{"formula": "Ti", "sg": "P63/mmc", "case": "Co on Ti's site at the I2 stacking fault on (0001)", "xc": "r2SCAN", "remark": "this method probably overstates the magnetism", "magnetic moment of Co (on the site nearest the fault plane) [μB]": 1.85, "magnetic moment of Co (far from the fault) [μB]": 1.55}
{"formula": "TiSi", "sg": "Pnma", "case": "Co migration by the vacancy mechanism, on Ti's site, paired with a vacancy of Ti, axes b < c < a", "xc": "optB86b-vdW on r2SCAN geometries", "magnetic moment of Co (at the transition state) [μB]": 0}
{"formula": "orthorhombic TiSi2", "sg": "Fddd", "case": "cobalt diffusion by exchange with a vacancy, starting from Co on Si's site and a vacancy of Si, whose lowest pair has Co moved to Ti's site, axes a < b < c", "xc": "optB86b-vdW on r2SCAN geometries", "magnetic moment of Co (at the transition state) [μB]": 0}
{"formula": "cubic Cu", "sg": "Fm-3m", "case": "foreign Co atom on the (100) crystal face, unreconstructed, with the step along [011], on the vicinal (9 -1 1) surface with terraces 11.4 Å wide, one Co per 7.6 Å of step, with Co in place of a top-layer Cu atom at the step's foot", "xc": "LDA on rescaled PBEsol geometries", "magnetic moment of Co [μB]": 1.1}